DFT results

Q: What does r2SCAN+SOC give for Sc4AsTe2Se2 in No. 12?
A: The formation energy from the elements is -1.59 eV/atom.

Q: What does PBEsol give for HfZr2Rh2NiAl3 in No. 38?
A: The formation energy from the elements is -0.80 eV/atom.

Task: estimate the r2SCAN+rVV10 result for the (100) surface of Cd5S2Se3 in C2 (9.5 Å film).
Answer: valence band maximum below the vacuum level 5.93 eV

Q: What does PBEsol give for a (101)-oriented U2N2Te surface in No. 139 (d_slab = 11.0 Å)?
A: The average nearest-neighbor distance is 2.369 angstrom, the film thickness (nucleus to nucleus) is 9.419 angstrom and the shortest interatomic distance is 2.088 angstrom.

Task: estimate the r2SCAN result for Sn4SbP2 in No. 166.
Answer: volume per atom 25.3 Å3/atom

Q: What does PBEsol give for Sc2TiMnSi2 in No. 115?
A: The magnetic moment per atom is 0.10 μB/atom.

Q: What does r2SCAN give for Sr3Au2Ga4 in No. 12?
A: The shortest interatomic distance is 2.590 angstrom.

Q: What does HSEsol give for a (001)-oriented YCu3P2 surface in No. 12 (d_slab = 19.0 Å) (remark: doubtful: it includes the strain energy of another functional's geometry)?
A: The γ_surf is 1.09 J m⁻².